crystal & symmetry & functional & remark & K/G & speed of longitudinal sound waves [km s⁻¹] & speed of sound (transverse waves) [km s⁻¹] & mean sound speed [km s⁻¹] & Debye temperature T_D [K] & minimum lattice thermal conductivity [W/m-K] \\
\hline
Ca2Pd6Si & R-3m & r²SCAN & metallic, and in good metals electrons carry most of the heat & 4.69 & 4.39 & 1.79 & 2.02 & 232 & 0.66 \\